First-principles data

Fr2NaVF6 in C2/m by r²SCAN+U → electron density of states mass 19 m_e, effective density of conduction states at 300 K 2.1e+21 per cm³, distance to the next conduction band of its spin 0.14 eV, distance to the conduction bottom of the other spin 1.25 eV, hole density of states mass 20 m_e, effective density of valence states at 300 K 2.2e+21 per cm³
BaNdAuSe₂S in Cmcm, orthorhombic by r²SCAN+rVV10 → electron density of states mass 0.80 m_e, effective density of conduction states at 300 K 1.8e+19 per cm³, distance to the next conduction band 0.20 eV, hole mass 0.54 m_e, hole density of states mass 0.61 m_e, effective density of valence states at 300 K 1.2e+19 per cm³
Cs4AgAuP2 in C2/m by r²SCAN+rVV10 → electron density of states mass 0.62 m_e, effective density of conduction states at 300 K 1.2e+19 per cm³, distance to the next conduction band 0.50 eV, hole mass 1.3 m_e, hole density of states mass 1.3 m_e, effective density of valence states at 300 K 3.8e+19 per cm³
Ti₂GeO₆ in Ibam, orthorhombic by r2SCAN meta-GGA → electron density of states mass 2.8 m_e, effective density of conduction states at 300 K 1.2e+20 per cm³, distance to the next conduction band 0.00 eV, hole mass 5.6 m_e, hole density of states mass 8.8 m_e, effective density of valence states at 300 K 6.5e+20 per cm³
vacancy-ordered double perovskite Cs2TcCl6 in Fm-3m by r²SCAN+rVV10 → electron density of states mass 4.0 m_e, effective density of conduction states at 300 K 2e+20 per cm³, distance to the next conduction band of its spin 0.06 eV, hole mass 3.8 m_e, hole density of states mass 4.5 m_e, effective density of valence states at 300 K 2.4e+20 per cm³
Ba₂CaTeO₆ in Fm3̄m, cubic by r2SCAN meta-GGA → electron density of states mass 0.49 m_e, effective density of conduction states at 300 K 8.6e+18 per cm³, distance to the next conduction band 1.16 eV, hole mass 2.5 m_e, hole density of states mass 7.9 m_e, effective density of valence states at 300 K 5.5e+20 per cm³
Rb₂NiO₂ in I4/mmm, tetragonal by r²SCAN+U → electron density of states mass 24 m_e, effective density of conduction states at 300 K 2.9e+21 per cm³, distance to the next conduction band of its spin 0.00 eV, hole mass 4.5 m_e, hole density of states mass 12 m_e, effective density of valence states at 300 K 1.1e+21 per cm³
antiperovskite Ca₃SnO by r2SCAN meta-GGA → electron density of states mass 0.21 m_e, effective density of conduction states at 300 K 2.4e+18 per cm³, distance to the next conduction band 0.00 eV, hole mass 0.11 m_e, hole density of states mass 0.29 m_e, effective density of valence states at 300 K 4e+18 per cm³
AgZnAsS₃ in Cc, monoclinic by r2SCAN meta-GGA → electron density of states mass 0.90 m_e, effective density of conduction states at 300 K 2.1e+19 per cm³, distance to the next conduction band 0.06 eV, hole mass 1.3 m_e, hole density of states mass 2.4 m_e, effective density of valence states at 300 K 9.1e+19 per cm³
Sr₄As₂Te in Fd3̄m, cubic by r²SCAN+rVV10 → electron density of states mass 0.38 m_e, effective density of conduction states at 300 K 6e+18 per cm³, distance to the next conduction band 0.87 eV, hole mass 3.2 m_e, hole density of states mass 8.7 m_e, effective density of valence states at 300 K 6.5e+20 per cm³
Sc₂Cl₃ in C2/m, monoclinic by r²SCAN+rVV10 → electron density of states mass 4.2 m_e, effective density of conduction states at 300 K 2.1e+20 per cm³, distance to the next conduction band 0.03 eV, hole mass 3.8 m_e, hole density of states mass 4.1 m_e, effective density of valence states at 300 K 2.1e+20 per cm³
Fr₂GeF₆ in P3̄m1, trigonal by r2SCAN meta-GGA → electron density of states mass 0.45 m_e, effective density of conduction states at 300 K 7.7e+18 per cm³, distance to the next conduction band 2.43 eV, hole mass 22 m_e, hole density of states mass 21 m_e, effective density of valence states at 300 K 2.4e+21 per cm³